DFT results

| Crystal | Space group | Theory | Remark | Energy of mixing ΔE_mix (reference states: In3AlNP3 and In3BNP3, both in space group Amm2) [meV per atom] |
|---|---|---|---|---|
| In6AlBN2P6 | Imm2 | AM05 | doubtful: it includes the strain energy of another functional's geometry | 2.388 |